VTe₂ (Pnnm) | a test of r2SCAN+rVV10's magnetic order (no splitting calculated) (remark: not an altermagnet) | mean altermagnetic spin-splitting energy calculated with the HSE06 hybrid functional: 0.000 eV
Fe₈NbZr₂Sc (R3m), (11-20) face | r2SCAN+rVV10 | E_surf: 2.75 J/m2
chalcopyrite ZnSiAs₂ | r2SCAN | enthalpy of formation: -0.28 eV per atom; vs experiment: formation enthalpy = -92.9 kJ/mol
RuScFeO₅ (Cc) | r2SCAN+U | highest magnetic moment on any atom: 3.85 μB | J_s: 0.00 T | FM stabilisation energy against the most favourable competing order: -109 meV per magnetic atom
V₃O₄ (P2/c) | r2SCAN+U | highest magnetic moment on any atom: 2.05 μB | J_s: 0.00 T | FM stabilisation energy against the most favourable competing order: -93 meV per magnetic atom
MoFeBiSbO₇ (Cc), (110) face | r2SCAN+rVV10 | E_surf: 0.71 J/m2
Hg₂CuPtPd₂ (P4mm) | r2SCAN | computed band gap: 0.00 eV
Zn₂PtSc (P4/mmm) | r2SCAN | mass density: 9.62 g/cm³ | atomisation energy per atom: 3.80 eV per atom | N(E_F): 0.482 per eV per atom
Sc2TiS4 (Fd-3m) | r2SCAN | atomic volume: 21.7 Å3/atom
Sc₅C₂ (P-3m1), no spin | r2SCAN | mass density: 3.14 g/cm³ | atomisation energy per atom: 5.54 eV per atom | N(E_F): 0.848 per eV per atom
FeK₄Te₃ (C2/m) | r2SCAN | highest magnetic moment on any atom: 3.46 μB | J_s: 0.00 T | FM stabilisation energy against the most favourable competing order: -2 meV per magnetic atom
TeO₃ (P4₁2₁2) | DD-r2SCANH with spin-orbit coupling | difference between the lowest direct and fundamental band gaps (E_dir − E_g) in DD-r2SCANH: 0.05 eV
GaLiI₄ (P2₁/c), (001) face | r2SCAN+rVV10 | E_surf: 0.12 J/m2
IrRe₃N (P-6m2) | r2SCAN | atomic volume: 12.6 Å3/atom
CuSc3O5 (P-6m2) | r2SCAN | mass density: 4.06 g/cm³ | E_hull (compound itself excluded from the hull): 97 meV atom⁻¹ | atomisation energy per atom: 6.56 eV per atom
Fe3Co2 (R-3m) | r2SCAN | mass density: 8.27 g/cm³ | E_hull (compound itself excluded from the hull): 33 meV atom⁻¹ | atomisation energy per atom: 4.85 eV per atom | N(E_F): 0.42 per eV per atom